We ran HSE on a vacancy of O next to interstitial H in α-Al2O3 (R-3c) (in its lowest form at each charge) (remark: not checked against measurements) and found that its lowest eigenvalue of the elastic dipole tensor in charge state -3, with the Fermi level at the VBM (positive for lattice expansion) is 6.6 eV, its intermediate principal double-force moment of the defect (elastic dipole, positive = expansive), charge -3, Fermi level at the top of the valence band is 22.6 eV and its P_max(q = -3, EF = E_VBM), largest eigenvalue of the elastic dipole tensor (positive = expansion) is 50.4 eV.
We ran rev-vdW-DF2 on substitutional Mo on the Se site in freestanding 2H-MoSe2 monolayer and found that its stable charge state at midgap Fermi level is 0.00 e.